monoclinic Al4ZrNa (Pm), Hg atom occupying an Al lattice site (site 1 of 4), 1 in 16 | LDA (remark: doubtful: it includes the strain energy of another functional's geometry) | substitution energy: -0.1 eV
hexagonal W2TiCN2 (P-6m2), Mn atom occupying a W lattice site, 1 in 8 | r2SCAN+rVV10 (remark: doubtful) | substitution energy: 1.7 eV
aurostibite (gold diantimonide), Ge atom occupying a Sb lattice site, 1 in 16 | GGA-PBE | substitution energy: 0.3 eV
Mg2SnSiN4 (I-4), Sb substituting for Sn, 1 in 4 | PET-OMat-S (machine-learned potential) | substitution energy: 1.1 eV
Ge2Si3 (C2/m), Sb substituting for Ge (next to 3 Ge and 1 Si), 1 in 12 | GGA-PBEsol (remark: doubtful: the cell isn't fully relaxed) | substitution energy: 1.0 eV
CoSi2 (R-3m), Pt substituting for Co, under -1% of biaxial strain in the (111) plane, 1 in 8 | LDA (remark: doubtful: it includes the strain energy of another functional's geometry) | substitution energy: 0.5 eV
monoclinic SnAlCu3Ag3 (Pm), Pd atom occupying a Cu lattice site (site 1 of 3), 1 in 12 | r²SCAN | substitution energy: -1.0 eV
tetragonal TlNi2S2 (I4/mmm), Fe atom occupying a Ni lattice site, 1 in 10 | GGA-PBEsol | substitution energy: -0.3 eV
WMoO4, Nb substituting for Mo in a sheet, 1 in 6 | GGA-PBEsol | substitution energy: -1.3 eV
monoclinic Cd5S2SeTe2 (Cm), P atom occupying a S lattice site (site 2 of 2), 1 in 6 | r2SCAN+D3(BJ)-ATM (remark: doubtful: it includes the strain energy of another functional's geometry) | substitution energy: 2.0 eV
monoclinic Si5C4Ge (Cm), Ga atom occupying a Si lattice site (next to 3 C), 1 in 15 | GGA-PBE | substitution energy: 0.5 eV
cubic cobaltosic oxide, Al atom occupying a Co lattice site (4-fold site), 1 in 12 | GGA-PBE | substitution energy: -3.7 eV
tetragonal SnS2 (stannic sulfide) (I41/amd), Cl atom occupying a S lattice site, 1 in 16 | GGA-PBEsol | substitution energy: -0.6 eV
rhombohedral Ga7Te10 (R32), Sn atom occupying a Ga lattice site (site 1 of 3), 1 in 14 | SevenNet-l3i5 (machine-learned potential) | substitution energy: 0.4 eV
rock-salt magnesium monoxide, P atom occupying an O lattice site, 1 in 16 | GGA-PBE (remark: doubtful: it includes the strain energy of another functional's geometry) | substitution energy: 9.1 eV
rhombohedral Ti2CN (R-3m), O atom occupying a N lattice site, 1 in 7 | GGA-PBEsol | substitution energy: -1.8 eV